Calculated properties

Q: What does LAK on r2SCAN geometries give for an O atom (bonded to 1 In, 1 Ga and 1 Zn; 2.70 Å from the defect) at an O vacancy holding one H (charge +1; as H on metal; the missing O was bonded to 1 In, 2 Ga and 1 Zn; nearest metals Ga at 1.8 Å, Zn at 2.1 Å, In at 2.3 Å, Ga at 2.3 Å and Ga at 3.4 Å) in InGaZnO4 in the amorphous state (remark: such values missed their lab check; a learned potential made the glass; the sign means little, as η is near 1)?
A: The ¹⁷O C_Q is 3.86 MHz.

Task: estimate the LAK on r2SCAN geometries result for an O atom (bonded to 2 In, 1 Ga and 1 Zn; 2.82 Å from the defect) at an O vacancy holding two H (charge +2; as one H on metal and a hydroxyl; the missing O was bonded to 2 In and 1 Zn; nearest metals In at 2.0 Å, In at 2.1 Å, Zn at 2.3 Å, In at 3.2 Å and Zn at 3.3 Å) in amorphous In-Ga-Zn-O (In:Ga:Zn = 5:1:3) (remark: such values missed their lab check; a learned potential made the glass).
Answer: ¹⁷O C_Q 2.69 MHz

Task: estimate the LAK on r2SCAN geometries result for an O atom (bonded to 3 In; 3.92 Å from the defect) at interstitial H (charge -1; as H on metal; nearest metals In at 1.7 Å, In at 2.2 Å, Zn at 2.3 Å, Zn at 3.4 Å and In at 3.5 Å) in amorphous In-Ga-Zn-O (In:Ga:Zn = 10:1:1) (remark: such values missed their lab check; a learned potential made the glass; usually not the lowest form at this charge; includes a lasting rearrangement of the glass).
Answer: ¹⁷O C_Q 4.40 MHz

Task: estimate the r²SCAN result for an O atom (bonded to 3 Zn at 1.87 to 1.96 Å) in amorphous In-Ga-Zn oxide (In:Ga:Zn = 1:1:4) (defect-free, quenched sample 2) (remark: such values missed their lab check; a learned potential made the glass).
Answer: ¹⁷O C_Q 3.21 MHz and electric-field-gradient (EFG) asymmetry η 0.86